First-principles data

Task: estimate the r2SCAN meta-GGA result for a Zn atom (bonded to 5 O; 3.85 Å from the defect) at an O vacancy holding one H (charge +1; as H on metal; the missing O was bonded to 1 Ga and 2 Zn; nearest metals Ga at 1.8 Å, Zn at 2.1 Å, Zn at 2.8 Å, Zn at 3.2 Å and Zn at 3.3 Å) in amorphous In-Ga-Zn oxide (In:Ga:Zn = 1:1:4) (remark: such values missed their lab check; a learned potential made the glass).
Answer: electric quadrupole interaction constant C_Q(⁶⁷Zn) 16.5 MHz and quadrupole asymmetry parameter η 0.77

Q: What does r2SCAN with semicore states give for a Zn atom (bonded to 4 O at 1.88 to 2.20 Å) in amorphous Ga-Zn-O with Ga:Zn = 1:1 (quenched, defect-free, sample ID 8) (remark: such values missed their lab check; a learned potential made the glass)?
A: The electric quadrupole interaction constant C_Q(⁶⁷Zn) is 31.9 MHz.

Task: estimate the r2SCAN meta-GGA result for a Zn atom (bonded to 4 O; 2.54 Å from the defect) at interstitial H (charge -1; as a hydroxyl; nearest metals Zn at 2.4 Å, Zn at 2.5 Å, Ga at 2.6 Å, Zn at 2.7 Å and Ga at 3.2 Å) in amorphous Ga-Zn-O with Ga:Zn = 1:2 (remark: such values missed their lab check; a learned potential made the glass; the structure isn't a minimum in HSE06; metals trap two of the electrons, and in HSE06 such forms are almost never as stable as charge +1; includes a lasting rearrangement of the glass).
Answer: electric quadrupole interaction constant C_Q(⁶⁷Zn) -33.9 MHz and quadrupole asymmetry parameter η 0.42

Task: estimate the r2SCAN meta-GGA result for a Zn atom (bonded to 4 O; 3.73 Å from the defect) at interstitial H (charge -1; as H on metal; nearest metals Zn at 1.6 Å, Zn at 1.6 Å, In at 2.9 Å, In at 2.9 Å and In at 3.2 Å) in amorphous In-Zn-O with In:Zn = 1:1 (remark: such values missed their lab check; a learned potential made the glass; usually not the lowest form at this charge; includes a lasting rearrangement of the glass).
Answer: electric quadrupole interaction constant C_Q(⁶⁷Zn) 11.0 MHz and quadrupole asymmetry parameter η 0.64